Computed values

With HSE06, we obtain for ordered Cs0.5K0.5TlO in Cm a mean distance from the Tl site to its 3 nearest neighbours of 2.409 Å.